DFT results

| Compound | Case | Theory | Remark | E_seg relative to an interstitial site in bulk Cu (negative if bound) [eV] |
|---|---|---|---|---|
| solute O atom at the [1-10] symmetric tilt CSL boundary Σ27(115) in fcc Cu | minimum-energy interstitial configuration, one solute per 1.00 nm² | DFT (r2SCAN) | this method missed its lab check | -0.80 |